Hf6In2N in Fm-3m, neutral Hf vacancy, 36-atom cell, from the pure elements
functional: r2SCAN meta-GGA
E_f: 2.01 eV

RhNi3 in Pm-3m, (111) surface, 8.2 Å film
functional: r2SCAN meta-GGA
remark: doubtful: it includes the strain energy of another functional's geometry
surface energy γ: 1.98 J m-2